Q: What does the study of adsorption in HSE06 (starting from r2SCAN's structures) give for the (110) facet of cubic ordered AlSb$_{0.125}$As$_{0.875}$ (F$\bar{4}$3m)?
A: The adsorption energy E$_{ads}$ of O at the HSE06 level is -0.12 eV, the adsorption energy E$_{ads}$ of S at the HSE06 level is -0.21 eV and the E$_{ads}$(O) − E$_{ads}$(S) (HSE06) is 0.09 eV.

Q: What does the study of adsorption in HSE06 (starting from r2SCAN's structures) give for the (010) surface of Nd2GeP (Cmcm)?
A: The adsorption energy E$_{ads}$ of O at the HSE06 level is -1.19 eV, the adsorption energy E$_{ads}$ of S at the HSE06 level is -1.95 eV and the E$_{ads}$(O) − E$_{ads}$(S) (HSE06) is 0.76 eV.

Task: estimate the the study of adsorption in HSE06 (starting from r2SCAN's structures) result for the (110) facet of tetragonal WSi (P4/nmm).
Answer: adsorption energy E$_{ads}$ of O at the HSE06 level -0.711 eV

Task: estimate the the study of adsorption in HSE06 (starting from r2SCAN's structures) result for the (110) facet of tetragonal Ti$_{2}$NbMo$_{2}$ (I4/mmm).
Answer: adsorption energy E$_{ads}$ of O at the HSE06 level -2.672 eV